Cs3Al2H3F6 (space group P63/mmc, hexagonal)
functional: G0W0@r2SCAN
computed G0W0 band gap: 8.41 eV

Mg8Ni7RuRh8In8 (space group I-4m2, tetragonal)
functional: r2SCAN meta-GGA
total magnetic moment per atom: 0.00 μB/atom